Computed values

compound & space group & functional & computed band gap [eV] \\
\hline
Sc-Hf-Cd compound Sc₃HfCd₄ & P4/mmm & HSE03+SOC & 0.00 \\